Computed values

Q: What does r2SCAN meta-GGA give for La₃Ru₈B₆ (space group Fmmm)?
A: The occupation n_2p per B atom is 2.3 and the centroid of the occupied B 2p PDOS (E_F = 0) is -3.46 eV.

Q: What does r2SCAN+rVV10 shifted to the HSE06 gap give for Rb₂YPuS₄ (space group P2/m)?
A: The refractive index at 589 nm nearly normal to the ab plane is 2.13, the refractive index at 589 nm for light polarized at 4° to a is 2.36 and the n_b(589 nm) is 2.41.

Task: estimate the r2SCAN meta-GGA result for CuScS₂ (space group R3m).
Answer: principal component of the electric field gradient at the copper site -0.71 ×10²¹ V/m², η_Q(Cu) 0.00, magnitude of the Cu quadrupole coupling constant 3.77 MHz, frequency of the uppermost Cu NQR line 1.88 MHz, principal component of the electric field gradient at the scandium site -0.80 ×10²¹ V/m² and η_Q(Sc) 0.00

Task: estimate the r2SCAN meta-GGA result for CaGeAs (space group P4/nmm).
Answer: principal component of the electric field gradient at the calcium site 3.39 ×10²¹ V/m², η_Q(Ca) 0.00, magnitude of the Ca quadrupole coupling constant 3.35 MHz, frequency of the uppermost Ca NQR line 0.718 MHz, principal component of the electric field gradient at the germanium site -14.5 ×10²¹ V/m² and η_Q(Ge) 0.00

Task: estimate the r2SCAN+rVV10 result for MgMnSb₂S₄Br₂ (space group C2/m).
Answer: m_e* along b 0.22 m0, electron effective mass m_e* at 16° from the (001) normal 1.6 m0 and electron effective mass at 16° from the a axis 7.4 m0

Q: What does r2SCAN meta-GGA give for Sr₂NiB₁₀ (space group Pbam)?
A: The average Bader volume per Sr atom is 15.7 Å3, the average Bader volume per Ni atom is 11.6 Å3 and the average Bader volume per B atom is 9.3 Å3.

Q: What does r2SCAN+SOC give for C12H10CoKN10 (space group C2/c)?
A: The SOC-induced valence-band spin splitting is 0.00 meV, the valence-band linear Rashba/Dresselhaus spin-splitting coefficient is 0.00 eV Å, the SOC-induced conduction-band spin splitting is 0.00 meV and the spin-splitting strength α in the conduction band is 0.00 eV Å.

Task: estimate the r2SCAN meta-GGA result for Gd₂OsIrP₂O₂ (space group P4̄m2).
Answer: Gd-5d N(E_F) per eV per Gd atom 0.093, Gd-4f N(E_F) per eV per Gd atom 0.017, Os-5d N(E_F) per eV per Os atom 0.25, Ir-5d N(E_F) per eV per Ir atom 0.16, P-3p N(E_F) per eV per P atom 0.15 and O-2p N(E_F) per eV per O atom 0.021

Task: estimate the r2SCAN meta-GGA result for TiWIr₆ (space group P4/mmm).
Answer: formation energy from the elements -0.60 eV per atom

Q: What does r2SCAN+U give for NiCoGeO4 (space group Imma)?
A: The bulk-to-shear modulus ratio is 2.39, the longitudinal wave velocity is 7.28 km/s, the v_t is 3.77 km/s, the average sound velocity is 4.22 km/s, the Θ_D is 580 K and the minimal lattice thermal conductivity (k_min) is 1.8 W/m-K.

Q: What does r2SCAN+rVV10 give for LiCe₂Br₆ (space group C2/m)?
A: The principal component of the electric field gradient at the lithium site is 0.25 ×10²¹ V/m², the η_Q(Li) is 0.57, the magnitude of the Li quadrupole coupling constant is 0.242 MHz and the frequency of the uppermost Li NQR line is 0.128 MHz.

Q: What does r2SCAN meta-GGA give for Zr₃Ir₂Zn (space group P4/mmm)?
A: The volume-specific absorption cross-section σ_abs/V of a small sphere in H₂O (400–700 nm) is 17 μm²/μm³ and the volume-specific absorption cross-section σ_abs/V of a small sphere in H₂O (700–1350 nm) is 4.4 μm²/μm³.

Task: estimate the r2SCAN meta-GGA result for YTiBO5 (space group C2/c).
Answer: average Bader volume per Y atom 12.3 Å3, average Bader volume per Ti atom 6.7 Å3, average Bader volume per B atom 1.3 Å3 and average Bader volume per O atom 12.4 Å3

Q: What does r2SCAN meta-GGA give for the 99Ru Mössbauer spectrum of Y3Ru2Rh (space group Cmmm)?
A: The average isomer shift relative to Ru metal is -0.20 mm/s.

Q: What does r2SCAN meta-GGA give for ScAm₂TaO₆ (space group P2₁/c)?
A: The electron density-of-states effective mass is 0.94 m0, the 300 K effective density of conduction-band states N_C is 2.3e+19 cm⁻³, the energy difference from the first conduction band to the next with the same spin is 0.03 eV, the effective hole mass is 9.2 m0, the hole density-of-states effective mass is 11 m0 and the hole effective density of states (Nv) at 300 K is 9.6e+20 cm⁻³.

Task: estimate the r2SCAN meta-GGA result for Sr₂Pt₄Ge₃Sb (space group P4̄m2).
Answer: free-carrier plasma energy without interband screening 4.53 eV, lowest bare plasma energy over all polarisations 2.45 eV, lowest plasmon energy ħω_pl 14.24 eV, Q_LSP (−ε′/ε″) at 633 nm 0.52, solar absorptance of an opaque sample 39 % and daylight transmission at 10 nm thickness 33 %

Task: estimate the r2SCAN meta-GGA result for Ca₂(Cl₂)(SO₄)₂ (space group C2/m).
Answer: electron density-of-states effective mass 4.3 m0, 300 K effective density of conduction-band states N_C 2.2e+20 cm⁻³, energy separation between the two lowest conduction bands 4.43 eV, effective hole mass 3.7 m0, hole density-of-states effective mass 6.5 m0 and hole effective density of states (Nv) at 300 K 4.2e+20 cm⁻³

Q: What does r2SCAN meta-GGA give for SrScAu₂ (space group P4/mmm)?
A: The minimum Sc–Au interatomic distance is 2.90 angstrom and the minimum Sr–Au interatomic distance is 3.35 angstrom.

Q: What does r2SCAN+U give for RaCoO₃ (space group P6₃/mmc)?
A: The formation energy from the elements is -1.90 eV per atom.

Q: What does r2SCAN meta-GGA give for ZrMo4 (space group I4/m)?
A: The formation energy from the elements is -0.01 eV per atom.

Task: estimate the r2SCAN meta-GGA result for Ca₃Rh₂H₁₂ (space group P3̄m1).
Answer: principal component of the electric field gradient at the rhodium site 0.61 ×10²¹ V/m² and η_Q(Rh) 0.00

Q: What does r2SCAN+rVV10 give for Li₂Cu₂HfTe₄ (space group C2/m)?
A: The intensity reflection coefficient at 450 nm is 29 %, the intensity reflection coefficient at 550 nm is 37 %, the intensity reflection coefficient at 633 nm is 40 % and the intensity reflection coefficient at 650 nm is 41 %.

Task: estimate the r2SCAN meta-GGA result for Y3Pt5 (space group Cmmm).
Answer: average Bader volume per Y atom 13.3 Å3 and average Bader volume per Pt atom 23.1 Å3

Q: What does r2SCAN meta-GGA give for Au₂SnBi (space group R3̄m)?
A: The N(E_F) is 0.43 per eV per atom.